the reaction Co(acac)3* → Co(CH3C(O)CHC(CH2)O)(acac)2* + H* on Si-terminated CoSi2(111) precovered with 6.1 H per nm², 1.49 nm² cell, acac: acetylacetonate / optB88-vdW//rev-vdW-DF2 (remark: the same calculation in rev-vdW-DF2 missed its lab check on clean surfaces' barriers) / activation barrier relative to the adsorbed reactant: 0.88 eV
reaction Al(CH3CH(CH2)CH3)(dmap)* → Al(CH3CH(CH2)CH3)* + dmap* on Al/Cu-terminated θ-CuAl2(101), dmap: 1-dimethylamino-2-propoxide / rev-vdW-DF2 (remark: this method missed its lab check) / activation barrier relative to the adsorbed reactant: 1.29 eV
the reaction HCOOH* → HCO* + OH* on Ir(111) precovered with 2.9 PF3 per nm², 1.03 nm² cell / optB88-vdW//rev-vdW-DF2 (remark: the same calculation in rev-vdW-DF2 missed its lab check on clean surfaces' barriers) / activation barrier relative to the adsorbed reactant: 0.45 eV / Ea of the reverse step, with the products adsorbed apart as the reference: 0.30 eV / transition-state energy relative to that on the clean surface, both referenced to the gas phase: 0.00 eV
the reaction CH3CH(CH3)NH2* → CH3CH(CH2)NH2* + H* on Al-terminated NiAl(100) / optB88-vdW//rev-vdW-DF2 (remark: the same calculation in rev-vdW-DF2 missed its lab check) / activation barrier relative to the adsorbed reactant: 1.06 eV / TS energy vs. gas-phase reactant: -0.50 eV
reaction Al(CH3CH(CH2)CH3)2(MeCp)* → Al(CH3CH(CH2)CH3)(MeCp)* + CH3CH(CH2)CH3* on Al-terminated D023-ZrAl3(110) / r2SCAN+rVV10//rev-vdW-DF2 (remark: the same calculation in rev-vdW-DF2 missed its lab check) / activation barrier relative to the adsorbed reactant: 0.08 eV / TS energy vs. gas-phase reactant: -1.28 eV
the reaction AlHCl* → AlCl* + H* on Al-terminated Ni2Al3(10-11) / rev-vdW-DF2 (remark: this method missed its lab check) / activation barrier relative to the adsorbed reactant: 0.35 eV
reaction Ti(CH3)Cl3* → Ti(CH3)Cl2* + Cl* on Al-terminated γ-TiAl(110) precovered with 8.8 H per nm², 1.37 nm² cell / optB88-vdW//rev-vdW-DF2 (remark: the same calculation in rev-vdW-DF2 missed its lab check on clean surfaces' barriers) / activation barrier relative to the adsorbed reactant: 0.46 eV / TS energy vs. gas-phase reactant: -2.09 eV / transition-state energy relative to that on the clean surface, both referenced to the gas phase: -0.25 eV
SiCl₄(ads) → SiCl₃(ads) + Cl(ads) on Si-terminated Mo₃Si(110), CO-precovered at 3.0 nm⁻², 1.35 nm² cell / optB88-vdW//rev-vdW-DF2 (remark: the same calculation in rev-vdW-DF2 missed its lab check on clean surfaces' barriers; DFT didn't follow the whole path) / activation barrier relative to the adsorbed reactant: 0.41 eV
the reaction SiHCl3* → SiHCl2* + Cl* on Si-terminated tetragonal MoSi2(112) precovered with 6.5 Br per nm², 1.24 nm² cell / optB88-vdW//rev-vdW-DF2 (remark: the same calculation in rev-vdW-DF2 missed its lab check on clean surfaces' barriers; the surface itself rearranges; the layer rearranges into a lower form than its reference; the layer has a lower arrangement that the search missed; the barrier may be too high, as the path starts above the reactants' lowest state; counts from the reactant's rearranged layer; the top may be too high, as its layer is in a higher form than the reactant's) / activation barrier relative to the adsorbed reactant: 2.28 eV
loss of one H atom from adsorbed HCHO to the Mo(110) surface, leaving HCO* and H*, at a PF₃ precoverage of 3.6 per nm², 1.12 nm² cell / RPBE//rev-vdW-DF2 / activation barrier relative to the adsorbed reactant: 0.32 eV / Ea of the reverse step, with the products adsorbed apart as the reference: 0.77 eV / transition-state energy relative to that on the clean surface, both referenced to the gas phase: -0.12 eV
decomposition of Ti(CH₃)Cl₃* to TiCl₃* + CH₃* on C54-structured TiSi₂(111) with Si termination and a precoverage of 3.7 N(CH₃)₂/nm², 1.36 nm² cell / optB88-vdW//rev-vdW-DF2 (remark: the same calculation in rev-vdW-DF2 missed its lab check on clean surfaces' barriers; the barrier may be far too high, as the path may not begin at the reactant's lowest pose) / activation barrier relative to the adsorbed reactant: 0.74 eV
Al(CH₃)₂Cl(ad) → Al(CH₃)₂(ad) + Cl(ad) on Al/Sc-terminated Al₃Sc(111) precovered with 16.4 × 10¹⁴ Al atoms/cm², 1.16 nm² cell / optB88-vdW//rev-vdW-DF2 (remark: the same calculation in rev-vdW-DF2 missed its lab check on clean surfaces' barriers; the surface itself rearranges; an adsorbed state may be short-lived) / activation barrier relative to the adsorbed reactant: 0.37 eV
reaction Ru(chd)(CO)2* → Ru(CO)2* + chd* on Al/Ru-terminated RuAl(110), chd: 1,3-cyclohexadiene / rev-vdW-DF2 (remark: this method missed its lab check; DFT didn't follow the whole path) / activation barrier relative to the adsorbed reactant: 1.17 eV
surface reaction AlH(CH₃)₂(ads) → Al(CH₃)₂(ads) + H(ads) on Al/Co-terminated CoAl(110) initially covered with CH₂CHCH₂ at 3.3 per nm², 0.91 nm² cell / r2SCAN+rVV10//rev-vdW-DF2 (remark: the same calculation in rev-vdW-DF2 missed its lab check on clean surfaces' barriers; the slab's lower magnetic state isn't used) / activation barrier relative to the adsorbed reactant: 0.26 eV / Ea of the reverse step, with the products adsorbed apart as the reference: 0.46 eV / TS energy vs. gas-phase reactant: -2.56 eV / transition-state energy relative to that on the clean surface, both referenced to the gas phase: 0.26 eV
reaction Hf(CH3)2Cp2* → Hf(cyclo[CCHCHCHCH])(CH3)2(Cp)* + H* on Hf/N-terminated HfN(100) / optB88-vdW//rev-vdW-DF2 (remark: the same calculation in rev-vdW-DF2 missed its lab check; an adsorbed state has a lower form, perhaps behind a barrier; the saddle has no imaginary mode on a rigid slab) / activation barrier relative to the adsorbed reactant: 0.63 eV
CH₃CH₂C* dissociation to CH₃CHC* + H* over Si-terminated HfSi(210) (lattice constants b < c < a) / rev-vdW-DF2 (remark: this method missed its lab check) / activation barrier relative to the adsorbed reactant: 0.53 eV